Calculated properties

An O atom (neighbours Ga at 1.87 Å (which has 5 O), Zn at 1.91 Å (4 O), In at 2.10 Å (5 O); 2.56 Å from the defect) at interstitial H (charge -1; as H on metal; nearest metals Zn at 1.6 Å, In at 2.0 Å, Zn at 2.5 Å, Zn at 2.5 Å and Ga at 3.0 Å) in InGaZnO4 in the amorphous state was studied in HSE06 on r2SCAN geometries (remark: such values missed their lab check; a learned potential made the glass; usually not the lowest form at this charge), where its ¹⁷O quadrupole coupling constant (C_Q) equals 4.43 MHz and its EFG asymmetry parameter η equals 0.70. Within transition-state theory on optB88-vdW//r2SCAN+rVV10, the reaction [C2H3O2]* + Mo(NMe2)4 → NMe2* + [C2H3O2]Mo(NMe2)3 (Mo(NMe2)4 = tetrakis(dimethylamido)molybdenum) at a full inhibitor layer of acetic acid (bound by AcOH + NH2* → C2H3O2* + NH3; 4.3 per nm²) on amorphous Si3N4 with 4.3 NH2 and 4.3 NH per nm² (1.16 nm² cell, gas at 10 Pa) (remark: not checked against measurements; its edge-sharing tetrahedra may be unusually reactive; one patch of a glass that a learned potential made; the slab has a lower form; with estimated vibrations) is found to have a log10 of the forward rate constant from the adsorbed state (s⁻¹) at 250 °C of -11.3. the gas-phase dissociative electron attachment e⁻ + Mo(CO)(PF3) → Mo(PF3)⁻ + CO was studied in CCSD(T)//ωB97X-D3(BJ) (remark: not checked against measurements; some of this molecule's thresholds have a large triples correction; a ground state's spin is unsure), where its minimum energy thermochemically required for the reaction at 0 K equals 0.71 eV. Within dielectric-dependent range-separated hybrid r2SCAN, S-for-Se substitution in a freestanding 1T-phase ZrSe2 monolayer is found to have an equilibrium charge state at midgap of 0.00 e and a sole stable charge state of 0.00 e.